First-principles data

| Crystal | Case | Method | Remark | Result |
|---|---|---|---|---|
| unsupported (111) nanosheet comprising 4 cationic layers of m-HfO2 (P21/c) | before adsorption | r2SCAN+rVV10 | not checked against measurements | average bond length in cation layer 1 from the surface (averaged over both surfaces) 2.101 Å; average bond length in cation layer 2 from the surface (averaged over both surfaces) 2.121 Å |
| a Ga dangling bond (backed by two As and one O) near the interface of Al2O3 on cation-terminated In0.5Ga0.5As(001) | 0.5 Å into the In0.5Ga0.5As from interface 2, the lower cation-terminated (001) face of In0.5Ga0.5As against Al2O3, total charge 0, reaction: among the atoms of Ga• + HF, a step that breaks In-As, In-F, Al-O and O-H and forms Ga-F, In-H and Al-F | r2SCAN meta-GGA | one path at one site in one model; a more direct path may be much lower; the products have a lower arrangement; not checked against measurements | back-reaction barrier, Eb,rev 0.28 eV |